| Compound | System | Functional | Remark | Isotropic ¹¹B hyperfine coupling a [MHz] | Axial ¹¹B hyperfine coupling b (A∥ = a + 2b) [MHz] |
|---|---|---|---|---|---|
| zinc-blende BN | carbon-for-nitrogen substitution complexed with a magnesium-for-boron substitution (CN–MgB), charge -1, spin 1/2, about C3v symmetry, nucleus: B with 1 C at 1.54 Å and 3 N at 1.57 to 1.58 Å, 1.54 Å from the atom with the most spin, mean of 3 alike | r2SCAN on HSE06 geometries | in a test radical the isotropic part was over 25% off the all-electron value | -26.9 | 2.85 |